Calculated properties

Calculations on Mg$_{3}$O$_{4}$Zn in C2/m, monoclinic (-1.2% (001) biaxial strain) with vdW-DF-C09 (remark: doubtful) yield a directionally averaged hole effective mass (harmonic mean) of 1.221 mₑ.
Calculations on AgCdO$_{4}$P in Cmcm, orthorhombic with PBEsol yield a directionally averaged hole effective mass (harmonic mean) of 1.469 mₑ.